Computed values

V_N defect in the interface region of SiO2 on GaN(1-100), 4.4 Å into the GaN from interface 2, at a site bonded to 4 Ga, Fermi level at the VBM of GaN, against N2 molecules
functional: HSE06
remark: one site in one model; not checked against measurements
defect formation energy E_f for q = +3: 0.39 eV
defect formation energy E_f for q = +2: 0.76 eV
defect formation energy E_f for q = +1: 1.09 eV
defect formation energy E_f for q = 0: 4.06 eV
defect formation energy E_f for q = -1: 7.20 eV

extra H atom at an interstitial site near the amorphous Al2O3/amorphous InGaZnO4 interface, site in a-InGaZnO4 at 1.7 Å from interface no. 2, bound to 1 O in the +1 state and to 1 In in the -1 state, Fermi energy at the a-InGaZnO4 valence band edge, vs. H2 molecules
functional: HISS
remark: one site in one model; not checked against measurements
defect formation energy E_f for q = +1: -3.58 eV
defect formation energy E_f for q = -1: 4.20 eV